DFT results

formula & symmetry & system & theory & remark & result \\
\hline
yttrium scandium nickel telluride (Y3Sc3NiTe2) & P-62m & (10-10) facet, terminated by Y over Te & r²SCAN & - & outward relaxation of surface Y atoms relative to the slab center -0.13 Å \\
bismuth indium sulfide (Bi3In5S12) & C2/m & In on the Bi site (In_{Bi}), 4i site at (0.45, 0, 0.29) & DD-RSH-CAM & further charges may be stable & (2−/0) CTL above the VBM 1.80 eV; (2−/0) CTL below the CBM 0.44 eV \\
AgAlO2 & Pna21 & F on O's site, site 4a at 0.12 0.17 0.44, in equilibrium with the phases into which the crystal would decompose & r²SCAN with HSE06 band edges & - & formation energy (charge +1, Fermi level at VBM) -0.33 eV; formation energy (charge 0, Fermi level at VBM) 1.99 eV \\
intermetallic TiNbFe4(100) slab & F-43m & terminated by 2 Fe over Nb and, on the other side, terminated by Ti over 2 Fe & r²SCAN & - & mean surface excess energy per unit area 2.69 J m⁻²; half the trace of the mean surface stress tensor (tensile positive) 1.5 N/m \\
3R-molybdenum diselenide & R3m & H in an interstitial position (H_{i}), in the growth limit that most favours this defect & r²SCAN+rVV10 with HSE06 band edges & - & formation energy (charge +1, Fermi level at VBM) 0.91 eV; formation energy (charge 0, Fermi level at VBM) 1.91 eV; formation energy (charge -1, Fermi level at VBM) 3.50 eV \\
beta-indium monoselenide & P63/mmc & Se monovacancy (V_{Se}) & r²SCAN+rVV10 with HSE06 band edges & - & number of unpaired electrons in the 0 charge state 0.00; number of unpaired electrons in the -1 charge state 1 \\
GdBi2O4Cl & P4/mmm & (114) surface, ending in BiO2 over GdCl & r²SCAN & - & surface energy per unit area 0.8 J m⁻² \\
zirconium titanium nitride (Zr2TiN) & Immm & (001) facet, terminated by Zr over TiN & r²SCAN & - & surface energy per unit area 1.9 J m⁻² \\
BaSi7N10 & Pc & interstitial H & r²SCAN with HSE06 band edges & - & (−/+) CTL above the VBM 3.08 eV; (−/+) CTL below the CBM 2.19 eV \\
beta-germanium(IV) nitride & P63/m & substitutional P on the N site (P_{N}), Wyckoff position 6h (0.33, 0.3, 0.25) & r²SCAN with HSE06 band edges & - & number of unpaired electrons in the +2 charge state 0.00; number of unpaired electrons in the +1 charge state 1; number of unpaired electrons in the 0 charge state 0.00 \\
sodium platinum selenide (Na2PtSe2) & Cmc21 & substitutional F on the Se site (F_{Se}), Wyckoff position 4a (0, 0.05, 0.26) & r²SCAN with HSE06 band edges & - & number of unpaired electrons in the +1 charge state 0.00; number of unpaired electrons in the 0 charge state 1; number of unpaired electrons in the -1 charge state 0.00 \\
magnesium germanium nitride (MgGeN2) & I-42d & substitutional Al on the Ge site (Al_{Ge}) & r²SCAN with HSE06 band edges & further charges may be stable & emission bandwidth at 300 K for electron capture by a center of charge 0 0.51 eV \\
CaWO4 & I41/a & neutral Ca vacancy, Ca-rich & r²SCAN & - & net magnetic moment change Δμ 0.0 μB \\
α-quartz silicon dioxide & P3221 & Na–N defect pair (Na_{i}–N_{O}) & r²SCAN & the host may rearrange around N_O–Na_i(-2); some electrons of N_O–Na_i(-2) may be the host's own; the host may rearrange around Na_i(-1) & binding energy of the complex for N_{O}^- + Na_{i}^- ⇌ (N_{O}-Na_{i})^2- (energy released on pairing) -0.12 eV \\
zinc-blende GaAs & F-43m & N on As's site next to interstitial H & HSE & the host may rearrange around N_As–H_i(-1) & net spin moment at charge -1 0 μB \\
Zr2Fe & I4/mcm & (110) surface, ending in half a plane of Zr over Zr & r²SCAN & - & mean of the two principal surface stresses (tension positive) 0.0 N/m \\
infinite-layer SrCuO2 & P4/mmm & neutral Sr vacancy, Sr-rich & r²SCAN & - & E_f (unrelaxed) 8.87 eV; net magnetic moment change Δμ 0.0 μB \\
witherite (barium carbonate) & - & substitutional K on the Ba site (K_{Ba}), in the growth limit that most favours this defect & r²SCAN with HSE06 band edges & further charges may be stable & ΔH_f (E_F = E_VBM + E_g/2) -0.75 eV \\
Sc2IrO6 & P42/mnm & (100) surface, ending in O over 2 O & r²SCAN & - & mean of the two principal surface stresses (tension positive) 0.4 N/m \\
Sr2ScSbO6 & P21/c & Sr monovacancy (V_{Sr}) & r²SCAN with HSE06 band edges & - & (2−/−) CTL above the VBM 1.23 eV; (2−/−) CTL below the CBM 4.48 eV \\
boron subarsenide (B6As) & R-3m & B monovacancy (V_{B}), Wyckoff position 18h (0.1, 0.9, 0.38) & r²SCAN with HSE06 band edges & further charges may be stable & zero-phonon line energy E_ZPL for capture of a hole by the defect with charge -1 2.05 eV; reorganisation energy λ for hole capture by a centre of charge -1 0.27 eV; average phonon energy for hole capture in charge state -1 60 meV; lower limit on the Huang–Rhys factor for hole capture by a center of charge -1 4.5; classical NMP hole-capture barrier (initial charge state -1) 2.97 eV; PL peak position for radiative hole capture by the -1 charge state 1.78 eV \\
HgGa4Sb4Te & R3m & H in an interstitial position (H_{i}), in the growth limit that most favours this defect & r²SCAN+rVV10 with HSE06 band edges & - & formation energy (charge +1, Fermi level at VBM) 1.50 eV; formation energy (charge -1, Fermi level at VBM) 2.05 eV \\
strontium bismuth oxide (Sr2Bi2O7) & Imma & substitutional La on the Sr site (La_{Sr}), Wyckoff position 4a (0, 0, 0) & HSE & further charges may be stable & (0/+) CTL above the VBM 1.66 eV; donor ionization energy (0/+) 0.01 eV \\
La6SiP2Se3(001) slab & C2/m & terminated by half a plane of P over La, Se, La and P and, on the other side, terminated by half a plane of P over La, Se, La and Si & r²SCAN+rVV10 & - & mean surface excess energy per unit area 1.36 J m⁻²; half the trace of the mean surface stress tensor (tensile positive) 0.2 N/m \\